crystal  space group  case  method  remark  result  lab value
trigonal MgN2Zn2  P-3m1  (11-20) facet, 8.3 Å film  r²SCAN+D3(BJ)  -  ionization potential 4.82 eV  -
BaBePH  P3m1  -  rVV10+SOC  -  hole mass (harmonic mean over directions) 1.763 m_e; shear modulus (Hill average) 41.89 GPa; Young's modulus (Hill average) 101.6 GPa; elastic constant C11 114.8 GPa; elastic constant C12 29.22 GPa  -
monoclinic ferrous niobate (FeNb2O6)  C2/m  (001) facet, 17.9 Å film  PBEsol+DMFT  -  theoretical band gap 1.94 eV  bulk FeNb2O6 (columbite, Pbcn): optical gap = 2.08 eV (Fe2+ to Nb5+ charge-transfer transition)
rhombohedral N5Ti2VZr2  R-3m  -  r²SCAN+SOC  doubtful: the cell's symmetry or starting geometry may have kept it from a lower structure  density of states within about 0.4 eV of the Fermi level 0.486 states/eV per atom  -